Computed values

the reaction Rh(CH3C(O)CHC(CH2)O)* → Rh* + CH3C(O)CHC(CH2)O* on Rh(111) by harmonic transition-state theory on optB88-vdW//rev-vdW-DF2 (remark: the same calculation in rev-vdW-DF2 missed its lab check on barriers) => decadic logarithm of the forward rate coefficient in s⁻¹ at 200 °C 5.3, decadic logarithm of the forward rate coefficient in s⁻¹ at 300 °C 6.6, decadic logarithm of the forward rate coefficient in s⁻¹ at 400 °C 7.6, log10 of the reverse reaction rate per site in s⁻¹ at unit coverages and 300 °C 10.1
reaction RuO(PhEt)* → Ru(PhEt)* + O* on Ru(0001), PhEt: ethylbenzene by harmonic transition-state theory on optB88-vdW//rev-vdW-DF2 (remark: the same calculation in rev-vdW-DF2 missed its lab check on barriers) => decadic logarithm of the forward rate coefficient in s⁻¹ at 200 °C 11.6, decadic logarithm of the forward rate coefficient in s⁻¹ at 300 °C 11.9, decadic logarithm of the forward rate coefficient in s⁻¹ at 400 °C 12.0, log10 of the reverse reaction rate per site in s⁻¹ at unit coverages and 300 °C 6.2
elementary step CH3CO* + * → CH3C* + O* on Ir(211) by harmonic transition-state theory on r2SCAN+rVV10//rev-vdW-DF2 (remark: the same calculation in rev-vdW-DF2 missed its lab check on barriers) => decadic logarithm of the forward rate coefficient in s⁻¹ at 200 °C -0.2, decadic logarithm of the forward rate coefficient in s⁻¹ at 300 °C 2.0, decadic logarithm of the forward rate coefficient in s⁻¹ at 400 °C 3.5, log10 of the reverse reaction rate per site in s⁻¹ at unit coverages and 300 °C -1.0
surface reaction SiCl2N(C(CH3)(NCH(CH3)2))(CH(CH3)2)(ads) → SiClN(C(CH3)(NCH(CH3)2))(CH(CH3)2)(ads) + Cl(ads) on δ-Ni2Si(100) with Ni termination (lattice parameters b < a < c) by harmonic transition-state theory on RPBE//rev-vdW-DF2 (remark: the barrier may be too low, as DFT didn't follow the whole path) => decadic logarithm of the forward rate coefficient in s⁻¹ at 200 °C 10.6, decadic logarithm of the forward rate coefficient in s⁻¹ at 300 °C 11.0, decadic logarithm of the forward rate coefficient in s⁻¹ at 400 °C 11.3, log10 of the reverse reaction rate per site in s⁻¹ at unit coverages and 300 °C 6.4
decomposition of CHCHCHC* into CCHCHC* and H* over Si/Ti-terminated TiSi2(131) in the C54 phase (lattice constants ordered a < b < c) by harmonic transition-state theory on RPBE//rev-vdW-DF2 => decadic logarithm of the forward rate coefficient in s⁻¹ at 200 °C 2.7, decadic logarithm of the forward rate coefficient in s⁻¹ at 300 °C 4.5, decadic logarithm of the forward rate coefficient in s⁻¹ at 400 °C 5.8, log10 of the reverse reaction rate per site in s⁻¹ at unit coverages and 300 °C 8.8
reaction MoCp2Cl2* → MoCpCl2* + (Cp)* on Mo(110) by harmonic transition-state theory on rev-vdW-DF2 (remark: this method missed its lab check on barriers; the path may rise further; it probably has a faster way to split; only an estimate, as no saddle converged; further bonds break past the saddle) => decadic logarithm of the forward rate coefficient in s⁻¹ at 200 °C 11.6, decadic logarithm of the forward rate coefficient in s⁻¹ at 300 °C 11.8, decadic logarithm of the forward rate coefficient in s⁻¹ at 400 °C 12.0, log10 of the reverse reaction rate per site in s⁻¹ at unit coverages and 300 °C -13.7, log10 of the reaction probability per gas-surface collision at 300 °C 0.0
bond scission in adsorbed CO2 yielding CO* + O* on the Ni/Si termination of NiSi(010) (Miller indices for b < a < c) by harmonic transition-state theory on RPBE//rev-vdW-DF2 => decadic logarithm of the forward rate coefficient in s⁻¹ at 200 °C 7.2, decadic logarithm of the forward rate coefficient in s⁻¹ at 300 °C 8.3, decadic logarithm of the forward rate coefficient in s⁻¹ at 400 °C 9.1, log10 of the reverse reaction rate per site in s⁻¹ at unit coverages and 300 °C 1.6, log10 of the reaction probability per gas-surface collision at 300 °C -4.5
reaction cyclo[C(CH2CH3)CH2CH2CHCH]* → EtCpH* + H* on Al-terminated RuAl(100), EtCpH: 1-ethylcyclopentadiene by harmonic transition-state theory on RPBE//rev-vdW-DF2 => decadic logarithm of the forward rate coefficient in s⁻¹ at 200 °C -1.1, decadic logarithm of the forward rate coefficient in s⁻¹ at 300 °C 1.4, decadic logarithm of the forward rate coefficient in s⁻¹ at 400 °C 3.1, log10 of the reverse reaction rate per site in s⁻¹ at unit coverages and 300 °C 3.1
reaction MoH2Cp2* + H* → MoH2(Cp)* + CpH* on Si-terminated tetragonal MoSi2(112) by harmonic transition-state theory on r2SCAN+rVV10//rev-vdW-DF2 (remark: the same calculation in rev-vdW-DF2 missed its lab check on barriers; the path may rise further; only an estimate, as no saddle converged; further bonds break past the saddle) => log10 of the forward rate constant in s⁻¹ at 200 °C, per site at unit coverages -5.7, log10 of the forward rate constant in s⁻¹ at 300 °C, per site at unit coverages -2.3, log10 of the forward rate constant in s⁻¹ at 400 °C, per site at unit coverages 0.1, log10 of the reverse reaction rate per site in s⁻¹ at unit coverages and 300 °C -15.6
the reaction SiH2I2* → SiHI2* + H* on Si-terminated TiSi(210) (axes b < c < a) by harmonic transition-state theory on optB88-vdW//rev-vdW-DF2 (remark: the same calculation in rev-vdW-DF2 missed its lab check on barriers; it probably has a faster way to split) => decadic logarithm of the forward rate coefficient in s⁻¹ at 200 °C 10.3, decadic logarithm of the forward rate coefficient in s⁻¹ at 300 °C 10.8, decadic logarithm of the forward rate coefficient in s⁻¹ at 400 °C 11.1, log10 of the reaction probability per gas-surface collision at 300 °C 0.0
bond-breaking step that turns adsorbed CH2NH into adsorbed CH2N plus hydrogen adatom on Co/Si-terminated CoSi(100) by harmonic transition-state theory on optB88-vdW//rev-vdW-DF2 (remark: the same calculation in rev-vdW-DF2 missed its lab check on barriers) => decadic logarithm of the forward rate coefficient in s⁻¹ at 200 °C 0.1, decadic logarithm of the forward rate coefficient in s⁻¹ at 300 °C 2.5, decadic logarithm of the forward rate coefficient in s⁻¹ at 400 °C 4.1, log10 of the reverse reaction rate per site in s⁻¹ at unit coverages and 300 °C 5.6, log10 of the reaction probability per gas-surface collision at 300 °C -0.1
cleavage of one Al–Br bond in adsorbed Al(CH3CH(CH2)CH3)Br2 to give adsorbed Al(CH3CH(CH2)CH3)Br and Br on Al-terminated Al3Ta(110) by harmonic transition-state theory on optB88-vdW//rev-vdW-DF2 (remark: the same calculation in rev-vdW-DF2 missed its lab check on barriers) => decadic logarithm of the forward rate coefficient in s⁻¹ at 200 °C 8.8, decadic logarithm of the forward rate coefficient in s⁻¹ at 300 °C 9.5, decadic logarithm of the forward rate coefficient in s⁻¹ at 400 °C 9.9, log10 of the reverse reaction rate per site in s⁻¹ at unit coverages and 300 °C 12.0, log10 of the reaction probability per gas-surface collision at 300 °C 0.0